Simulation summary

formula  symmetry  system  method  remark  result
BaTiS4  C2/c  -  SCAN+rVV10  -  calculated minimum direct band gap 1.796 eV
Ni2AuSn2  P3m1  -  r²SCAN+rVV10  -  volume 16.7 Å^3/atom
Ga3AlBAs5  Cm  -  MACE-MPA-0 (machine-learned potential)  -  formation enthalpy -0.21 eV/atom
Ti3CrCN3  R3m  -  SevenNet-0 (machine-learned potential)  -  formation enthalpy -1.21 eV/atom
Pd3Cs2S4(110) surface  Fmmm, No. 69  t_film = 8.1 Å  r2SCAN  doubtful: a missing or small moment may come from starting with too little spin, or none  work function Φ 4.26 eV
BiSn3Cu2Au2(11-20) surface  P3m1, No. 156  t_film = 6.4 Å  HSE06  doubtful  electronic DOS in a window of about ±0.2 eV centered on the Fermi energy 0.354 states/eV per atom
Al3Ga2PdMg3(10-10) surface  P-62m, No. 189  t_film = 17.8 Å  r2SCAN  -  work function Φ 4.03 eV
Zn8N4HF3  C222  -  HSE06  -  average bond length from H to its 4 closest atoms 2.030 Å